Calculated properties

1. RhTe [P63/mmc]: LAK (remark: not checked against measurements) Fermi surface area summed over both spins 28.9 Å⁻², mean Fermi velocity 6.82 ×10⁵ m/s, density of states at the Fermi level 0.599 states/(eV atom)
2. gaseous Fe(C4H6)(CO)⁻, quartet, anion of: (butadiene)(carbonyl)iron: ωB97X-D3(BJ) shortest Fe-C distance (center to ligand) 1.792 Å, longest Fe-C distance (center to ligand) 2.190 Å, C-Fe-C4H6 angle 125 degrees
3. reaction Ni(Me-amd)* → Ni* + Me-amd* on Al/Ni-terminated NiAl(110) precovered with 4.3 CN per nm², 0.94 nm² cell, Me-amd: N,N'-dimethylacetamidinate: optB88-vdW//rev-vdW-DF2 (remark: the same calculation in rev-vdW-DF2 missed its lab check on clean surfaces' barriers; the surface itself rearranges; the saddle has no imaginary mode on a rigid slab; the layer rearranges into a higher form than its reference, and a lower one may exist; the search may have missed a lower arrangement of the layer) activation barrier from the adsorbed reactant 0.20 eV
4. Al-substituted Ir(111) with 25% Al in the first atomic layer: r2SCAN+rVV10 (remark: the added element's arrangement is assumed) d-band centre of top-layer Ir relative to the Fermi level -2.10 eV